CsCl-type RuSi (Pm-3m) / DFT-r2SCAN (remark: not checked against measurements) / product ρλ of resistivity and mean free path (constant mean free path): 17.6 ×10⁻¹⁶ Ω m²